Simulation summary

GGA-PBE run on CsRbCd₂F₆ (Fm-3m, #225) (remark: doubtful: the cell and its end members may not have kept one structure) finished: ΔE_mix vs. Pm-3m CsCdF₃ and Pm-3m RbCdF₃ = 0.956 meV/atom